Simulation summary

[DFT-r2SCAN] trigonal Al2Mg15N2 [#156]: crystal density = 1.98 g/cm3, energy above the lowest-energy combination of other phases = 43 meV/atom, E_coh per atom = 2.53 eV/atom, DOS(EF) = 0.28 per eV per atom
[DFT-r2SCAN] Mg6WO8 [Cmmm]: crystal density = 5.00 g/cm3, energy above the lowest-energy combination of other phases = 78 meV/atom, E_coh per atom = 5.47 eV/atom
[DFT-r2SCAN] Ti7N6 [R-3]: crystal density = 5.26 g/cm3, energy above the lowest-energy combination of other phases = 3 meV/atom, E_coh per atom = 6.60 eV/atom, DOS(EF) = 0.36 per eV per atom
[DFT-r2SCAN] SrMgZnN2 [P-3m1]: crystal density = 4.93 g/cm3, energy above the lowest-energy combination of other phases = 24 meV/atom, E_coh per atom = 3.59 eV/atom
[r²SCAN+rVV10] rhombohedral Sb4TeSe5 [#160]: crystal density = 5.96 g/cm3, energy above the lowest-energy combination of other phases = 16 meV/atom, E_coh per atom = 2.97 eV/atom
[r²SCAN+rVV10] trigonal In2CuPr3K2SeS6 [#156]: crystal density = 4.38 g/cm3
[DFT-PBEsol] MgW6O12 [R3]: crystal density = 9.01 g/cm3, energy above the lowest-energy combination of other phases = 5 meV/atom
[DFT-r2SCAN] rhombohedral Be4Ni4P [#160]: crystal density = 5.83 g/cm3, E_coh per atom = 4.56 eV/atom, DOS(EF) = 0.355 per eV per atom